Calculated properties

With rSCAN, we obtain for Bh CoPt (P6̄m2) (external pressure of 4 GPa) a net magnetization of 1.17 Bohr magnetons per atom. In experiments on CoPt (L1_0, P4/mmm) at ambient pressure, the saturation moment per atom is 0.95 μB (sample only partially ordered, neutron diffraction).
With PBEsol, we obtain for Co₄Rh (R3̄m) a net magnetization of 1.49 Bohr magnetons per atom.
Calculations on KMnTiO4 (Pmc21) with PBE+U yield a net magnetization of 0.57 Bohr magnetons per atom.
Calculations on FeNiPdPt (Pmmm) (under biaxial strain of -3.6% in the (001) plane) with rSCAN yield a net magnetization of 1.26 Bohr magnetons per atom.
Calculations on Co₄Fe₅Pd (P4/mmm) with vdW-DF-C09 yield a net magnetization of 2.12 Bohr magnetons per atom.
With PBE, we obtain for MnFe2Ni3 (Pmma) (+1.5% uniaxial strain along [001], other dimensions held) a net magnetization of 1.60 Bohr magnetons per atom.
With PBE, we obtain for CoO₄Sb (I4̄m2) (under biaxial strain of -1.6% in the (100) plane) (remark: doubtful) a net magnetization of 0.16 Bohr magnetons per atom.
With r2SCAN, we obtain for Co₂Li₁₄O₉ (P3̄) a net magnetization of 0.24 Bohr magnetons per atom.